Crystal	Method	Shortest distance across the interface [Å]	Interfacial dipole energy [eV]
tetragonal CuMnAs (001) on a tetragonal Cu₂WS₄ (001) substrate	r2SCAN+rVV10	2.32	0.09
bcc Cr (100) on a cubic BaSnO₃ (100) substrate	r2SCAN+rVV10	2.02	0.30
hexagonal Be (101̄0) on a tetragonal ZnP₂ (001) substrate	r2SCAN+rVV10	2.13	0.30
tetragonal Ni₂B (110) on a tetragonal TlSe (100) substrate	r2SCAN+rVV10	2.30	-0.34